Computed values

According to rev-vdW-DF2//r2SCAN+rVV10, the reaction H2O(g) → O(surface) + H2(g) on clean InP(110) surface after uptake of 4.1 O atoms/nm² (1.47 nm² cell) (remark: r2SCAN+rVV10 missed its lab check on metals; a rebuilt layer, which a real surface needn't reach) has an average reaction energy from zero to this coverage of -0.55 eV.
According to HSE06//r2SCAN+rVV10, the reaction O(surface) + Br2(g) → 2 Br(surface) + 1/2 O2(g) on tetragonal SrTiO3(001) with a SrO top layer, originally bare, after O-to-Br substitution of 2.5 O per nm² at 2 Br per replaced O (1.21 nm² cell) (remark: not checked against measurements; a rebuilt layer, which a real surface needn't reach) has an average reaction energy from zero to this coverage of -1.64 eV.
According to HSE06//r2SCAN+rVV10, the reaction HF(g) → F(surface) + 1/2 H2(g) on silicon (100) surface, initially bare with p(2×2) buckled dimers, with 13.5 × 10¹⁴ F atoms/cm² adsorbed (1.18 nm² cell) (remark: r2SCAN+rVV10 missed its lab check on metals; a rebuilt layer, which a real surface needn't reach) has an average reaction energy from zero to this coverage of -1.51 eV.
At the RPBE//r2SCAN+rVV10 level, the reaction HF(g) → F(surface) + 1/2 H2(g) on initially bare Nb(110), after adsorbing 1.1 F per nm² (0.92 nm² cell) (remark: r2SCAN+rVV10 missed its lab check) shows an average reaction energy from zero to this coverage of -1.62 eV.
At the rev-vdW-DF2//r2SCAN+rVV10 level, the reaction 1/2 S2(g) → S(surface) on (010)-oriented NiSi (Pnma axes, b shortest) with 3.5 sulfur atoms per square nanometer adsorbed on its previously bare surface (1.13 nm² cell) (remark: not checked against measurements; a rebuilt layer, which a real surface needn't reach; the starting surface has a lower form) shows an average reaction energy from zero to this coverage of -2.64 eV and an avg. reaction energy, initial coverage 0.9 nm⁻², final coverage as stated of -2.63 eV.
At the r2SCAN+rVV10 level, the reaction HCl(g) → HCl(surface, split or whole) on α-quartz SiO2(10-10) with 7.6 vicinal silanols per nm², after adsorbing 3.1 HCl per nm² (1.31 nm² cell) (remark: not checked against measurements) shows an average reaction energy from zero to this coverage of -0.46 eV and an avg. reaction energy, initial coverage 1.5 nm⁻², final coverage as stated of -0.48 eV.
At the rev-vdW-DF2//r2SCAN+rVV10 level, the reaction H2O(g) → O(surface) + H2(g) on O-covered Ir(111) at a coverage of 5.2 O atoms/nm², starting from the clean surface (0.76 nm² cell) (remark: r2SCAN+rVV10 missed its lab check) shows an average reaction energy from zero to this coverage of 0.61 eV.
At the RPBE//r2SCAN+rVV10 level, the reaction S(g) → S(surface) on initially bare Si-Co-Si-trilayer-terminated CoSi2(111) after adsorption of 0.9 S per nm² (1.10 nm² cell) (remark: not checked against measurements) shows an average reaction energy from zero to this coverage of -3.83 eV.